Calculated properties

- In$_2$Po$_5$ [C2/m]: HSE06+D3 calculated minimum direct band gap 0.972 eV
- Ti$_3$Ru [Cmcm], (0 1 0) face, 17.7 Å thick film: r²SCAN E$_{surf}$ 2.1 J/m^2
- La$_2$Cu$_4$As$_2$P [C222$_1$]: PET-OMat-S (machine-learned potential) V/N 19 A^3/atom
- Ge3Si [P21/m], (110) surface, 10.1 Å film, hydrogen-capped: LAK (remark: doubtful: it includes the strain energy of another functional's geometry) surface formation energy with respect to the bulk and H$_2$ molecules 0.281 J/m^2
- SrRhAuGa$_2$ [Cmme], point defect Co$_{Rh}$, 1 in every 6 substituted: HSEsol electronic density of states near the Fermi level (within about 0.4 eV) 0.314 states/eV per atom
- CdCN$_2$ (cadmium cyanamide) [R$\bar{3}$m], point defect Ru$_{Cd}$, 1 in every 8 substituted: HLE16 calculated energy gap between occupied and unoccupied states 1.204 eV
- NiCuZnAl [P4mm], (1 1 0) face, 6.1 Å thick film: GGA-PBEsol work function Φ 4.8 eV
- Y$_2$Ni$_6$B [Fm$\bar{3}$m]: MACE-MPA-0 (machine-learned potential) (remark: without LO-TO splitting) highest-frequency Γ mode without LO–TO splitting 498 cm⁻¹
- Nb$_2$CSe$_2$ [P$\bar{3}$m1], isolated sheet, 1L nanosheet: rVV10 calculated band-gap energy 0.0 eV
- Sr$_2$Pd$_3$ZnAlGa$_3$ [Cm]: r2SCAN+SOC (remark: doubtful: it includes the strain energy of another functional's geometry) mixing energy relative to Sr$_2$Pd$_3$ZnGa$_4$ and Sr$_2$Pd$_3$ZnAl$_4$ in the P$\bar{4}$m2 structure -0.393 meV per atom
- CaCu$_4$Zn$_2$ [I4/mmm], (1 0 1) face, 11.7 Å thick film: HSE12s (remark: doubtful) electronic density of states near the Fermi level (within about 0.2 eV) 0.254 states/eV per atom
- KRhF$_6$ [R$\bar{3}$]: r²SCAN magnetic moment 0.2 μB/atom